Computed values

rev-vdW-DF2 run on Si(001)-2×1 with adsorbed H on all spectator sites, band of the Ge-H stretch of GeH bonded to Ge and two Si (one mode per cell) at the reacting site before the step Br* + H* → HBr(g) (at the two atoms of one dimer (Ge-Br and Ge-H)), 2.4 nm² surface cell (remark: not checked against measurements) finished: integrated IR absorption intensity per cell, polarised along the surface normal = 19 km/mol
r2SCAN+rVV10 run on α-cristobalite SiO2(101) with 4.9 single silanols per nm², reaction O-AsCl2* + H2O → O-AsCl(OH)* + HCl (co-reactant's ligand exchange; following O-H* + AsCl3 → O-AsCl2* + HCl; the grafted As is bonded to one O of the surface), 1.63 nm² cell finished: TS bond length of the new H-Cl bond = 1.81 Å, TS bond length of the new As-O bond = 1.96 Å, TS bond length of the scissile O-H bond = 1.06 Å, TS bond length of the scissile As-Cl bond = 3.05 Å
r²SCAN run on baddeleyite (zirconia), substitutional As impurity at the O site, 3-fold Zr-coordinated O site, mean distance 2.09 Å, total magnetic moment 0 μB for q = +3 and 1 μB for q = +2, metastable configuration for q = +3 (remark: it has rearranged away from the named sites; one charge is never the lowest (negative U); the host also self-traps holes; such barriers missed their lab check, and real ones can be far lower) finished: classical barrier for hole capture at charge state +2 (configuration-coordinate diagram) = 0.26 eV, non-radiative hole-capture barrier by Marcus theory, starting from charge state +2 = 0.08 eV
HSE06 on r2SCAN+rVV10 geometries run on Mg-doped polar orthorhombic Hf₀.₂₅Zr₀.₇₅O₂ (Pca2₁) with Mg on 6.25% of cation sites and charge-compensating vacancies on 3.12% of O sites, unstressed, disorder represented by a single Zr₂₃Hf₇Mg₂O₆₂ quasirandom cell (remark: not checked against measurements) finished: computed band gap E_g (counting any defect levels) = 5.3 eV
RPBE ΔSCF on r2SCAN+rVV10 geometries run on Ru(0001)-(2×2) with 0.25 ML of O in hcp sites, C atom (bonded to 3 H and C; one of 6 alike) of intact adsorbed 2,2,6,6-tetramethyl-3,5-heptanedione (enol), surface coverage 0.57 nm⁻² (remark: its lab check passed, but had no case like this) finished: binding energy of the C 1s photoemission line (zero at the Fermi level, calibrated using one measured line) = 284.88 eV
PBEsol on HSE06 geometries run on 4H-SiC (P63mc), F on C's site next to Sc on Si's site, 4H polytype, charge -1, spin 1/2, on the hexagonal site of Si and the quasi-cubic site of C, about Cs symmetry, nucleus: C with 4 Si at 1.88 to 1.89 Å, 6.36 Å from the atom with the most spin, mean of 2 alike finished: isotropic HFCC for ¹³C = 16.1 MHz, b(¹³C) (where A∥ = a + 2b) = 0.85 MHz, ∫(ρ↑ − ρ↓) dV over the atom's Voronoi cell = 0.012 electrons
DD-PBE0 on HSE06 geometries run on θ-alumina, complex formed by a H interstitial and a substitutional F impurity at the O site, charge +1, spin 1/2, on the O site with 3 Al at a mean 1.83 Å, about C1 symmetry, nucleus: F with 3 Al at 1.86 to 2.13 Å, part of the defect, 2.19 Å from the atom with the most spin (remark: this charge is never the stable one) finished: isotropic ¹⁹F hyperfine coupling constant = 354 MHz, anisotropic ¹⁹F hyperfine constant b (A∥ = a + 2b) = 47.1 MHz, ∫(ρ↑ − ρ↓) dV over the atom's Voronoi cell = 0.029 electrons
r2SCAN on r2SCAN+rVV10 geometries run on amorphous HfO₂ with a surface fluorine density of 6.7 nm⁻², C atom (bonded to H, 2 C and Ru, and to Hf of the surface) of intact adsorbed Ru(EtCp)2, surface coverage 0.84 nm⁻² (remark: one small patch, and a learned potential made the glass; the surface is metastable, as it has a lower form) finished: ground-state Bader charge of C = -0.26 e, Q_Bader of C (final state, incl. core-hole charge) = -1.25 e, core-hole-induced increase in the adsorbate's Bader electron count (overestimates CT) = 0.09
r²SCAN run on tetragonal strontium titanate (I4/mcm, no. 140), substitutional Ni impurity at the Ti site, charge state 0 (remark: such values missed their lab check, which had only other elements) finished: initial-state Sr 3d core-level binding-energy shift relative to the perfect crystal, averaged over 8 atoms 3.3 Å from the defect center = -0.06 eV, ΔE_B(Ti 2p) w.r.t. perfect bulk (initial-state approx., 1 atom, 3.9 Å from defect center) = 0.04 eV
r2SCAN+rVV10 on rescaled PBEsol geometries run on TiN (titanium nitride) (Fm-3m, no. 225), adsorbed atomic H on the (100) surface, H line density of one atom per 8.4 Å of ledge, unreconstructed vicinal (501) face with ledges along [010] and terraces 10.5 Å across (remark: this method missed its lab check; a single point with large forces left, so relaxing it would change the energy) finished: energetic preference for the best step site over the best terrace site (positive for accumulation at steps) = 1.00 eV, change in step formation energy per unit length when H moves from a terrace site to a step site = -118 meV/Å, log10 of the step-to-terrace site occupancy ratio (most stable site of each, dilute Boltzmann estimate at 25 °C) = 17.0, log10 of the step-to-terrace site occupancy ratio (most stable site of each, dilute Boltzmann estimate at 200 °C) = 10.7, log10 of the step-to-terrace site occupancy ratio (most stable site of each, dilute Boltzmann estimate at 400 °C) = 7.5
ωB97M-V//ωB97X-D3(BJ) run on product complex of the gas-phase ligand exchange SiH2I2 + Al(N(CH3)2)3 → SiHI2N(CH3)2 + AlH(N(CH3)2)2, spin singlet (remark: not checked against measurements) finished: relative enthalpy at 298 K (vs. separated reactants) = -89.4 kJ mol⁻¹
HSE run on ordered Ga₀.₈₇₅Al₀.₁₂₅As (F-43m, no. 216), substitutional Cd impurity at the Ga site, ordered-alloy host, defect on the 24g position with 4 As neighbours (mean distance 2.46 Å), pure elements as chemical-potential references, Δμ = 0 (remark: not checked against measurements) finished: defect formation energy at mid-gap = 1.00 eV, preferred defect charge q with the electron chemical potential at mid-gap = -1 e, energy of formation for net charge -1 with the electron chemical potential at the VBM = 1.74 eV